Computed values

Ag diffusion along the coincidence interface of Cu(111) with C-terminated 3C-SiC(-1-1-1), matched at 13:9 surface cells, rotated by 13.9°, SiC strained by -1.4% and -1.4% by RPBE (remark: the same calculation in r2SCAN missed its lab check; an idealized interface) → Ag_Cu–V_Cu pair migration barrier along [-101] 0.72 eV, Ag_Cu–V_Cu pair migration barrier along [1-21] 0.72 eV